Simulation summary

* cubic Ba2MoCrO6 (Fm-3m, No. 225), Al on the Mo site, 1 in 4: r²SCAN cell parameter a 7.962 Å, avg. dopant–NN distance (6 neighbors) 1.987 Å, volume change per atom -1.090 %
* Zn3Ga2Ge3N8 (P-4), neutral Ge vacancy (site 2 of 2), 32-atom cell, from the pure elements: GGA-PBEsol (remark: doubtful) formation enthalpy 7.8 eV
* ZrInSb2 (Amm2), neutral Zr-on-Sb antisite (5-fold site), 24-atom cell, from the pure elements: r²SCAN formation enthalpy 1.9 eV
* tetragonal Mg6LaCu2 (P4/mmm, No. 123), Cd on the Mg site (site 2 of 3), 1 in 24: r²SCAN cell parameter a 4.303 Å, lattice parameter c 10.53 Å, avg. dopant–NN distance (12 neighbors) 3.121 Å, volume change per atom -0.472 %
* orthorhombic V3Pd6CuAg2 (Cmmm, No. 65): DFT-LDA calculated VBM–CBM gap 0.0 eV
* trigonal VWTaC3 (P3m1, No. 156), (11-20) surface, 7.6 Å film: r²SCAN E_surf 3.0 J/m2
* trigonal AlB5P4As2 (P3m1, No. 156): GGA-PBEsol DOS within ~0.4 eV of E_F 0.113 states/eV per atom
* ScPdNiGa (F-43m), (110) surface, 10.9 Å film: r²SCAN DOS within ~0.2 eV of E_F 0.602 states/eV per atom
* hexagonal NbRuGe (P-6m2, No. 187), (11-20) surface, 8.5 Å film: r²SCAN calculated VBM–CBM gap 0.0 eV
* rhombohedral SrPuO4 (R-3m, No. 166), Ta on the Pu site, 1 in 4: PBEsol+U (remark: doubtful) DOS within ~0.4 eV of E_F 0.081 states/eV per atom, degree of spin polarisation around E_F 69.39 %
* hexagonal BaIr (P63/mmc, No. 194): r2SCAN+SOC (remark: doubtful: it includes the strain energy of another functional's geometry) ΔH_f -0.3 eV per atom
* KAgReBr3Cl3 (P1): MACE-MPA-0 (machine-learned potential) (remark: doubtful: it relaxed to a cell whose proportions differ from the given one's by over 8%) average volume per atom 33 Å³/atom